First-principles data

Cu2InAlTe4 (I-4), valence-band holes
functional: r²SCAN + SOC
remark: The undoped crystal's own electrons and holes change the coefficient by 10 μV/K or more up to 10¹⁸ per cm³ at 900 K, and the second set's often at heavier doping and lower temperature too. Those values hang on the gap, and on giving electrons and holes the same relaxation time. r2SCAN usually makes a gap too narrow. HSE06 gives these bands a gap of 1.34 eV
thermoelectric power (TEP) at 900 K with doping of 1e+18 per cubic centimetre: 420 μV/K
thermoelectric power (TEP) at 900 K with doping of 1e+19 per cubic centimetre: 433 μV/K
thermoelectric power (TEP) at 900 K with doping of 1e+20 per cubic centimetre: 247 μV/K
thermoelectric power (TEP) at 900 K with doping of 1e+21 per cubic centimetre: 107 μV/K